transition-state theory with Eckart tunneling on ωB97M-V//ωB97X-D3(BJ) predicts that the gas-phase reaction HF + SiCl(OSiH3)3 → HCl + SiF(OSiH3)3 (second reactant: a molecular model of a chloride; surface modeled: silica) (remark: not checked against measurements) has a log₁₀ of the rate coefficient in cm³ molecule⁻¹ s⁻¹ at 100 °C in the high-pressure limit of -29.4, a log₁₀ of the rate coefficient in cm³ molecule⁻¹ s⁻¹ at 200 °C in the high-pressure limit of -26.1, a log₁₀ of the rate coefficient in cm³ molecule⁻¹ s⁻¹ at 300 °C in the high-pressure limit of -23.9 and a log₁₀ of the rate coefficient in cm³ molecule⁻¹ s⁻¹ at 400 °C in the high-pressure limit of -22.3.